{"formula": "TaMo", "sg": "I4/mmm", "case": "(110) surface, 8.0 Å film", "xc": "r²SCAN+SOC", "work function [eV]": 3.9}